Calculated properties

Zn4Ba4N (I4/mmm), neutral missing nitrogen atom, 36-atom cell / r²SCAN / D(E) averaged from about 0.4 eV below to about 0.4 eV above EF: 0.730 states/eV per atom
Zn4CaGe3 (P4/mmm) / HSE06 / D(E) averaged from about 0.4 eV below to about 0.4 eV above EF: 0.140 states/eV per atom